Simulation summary

Calculations on V_O–2F complex near the interface of a-SiO2 on a-InGaZnO4 (2.2 Å from interface 1 on the amorphous InGaZnO4 side) with r²SCAN (remark: one site in one model; a lower structure may be missing; not checked against measurements) yield a binding energy relative to 2 separated F interstitials 5.1 Å deep in amorphous InGaZnO4 (positive for binding), with the Fermi level at the a-InGaZnO4 VBM of 2.70 eV.